Calculated properties

Crystal; Symmetry; Method; Remark; Formation energy [eV atom⁻¹]
GaSbSe2Te; R3m; PBE+D3(BJ); -; -0.29
AsGaInN; Pmc21; r2SCAN+D3(BJ); doubtful: it includes the strain energy of another functional's geometry; -0.13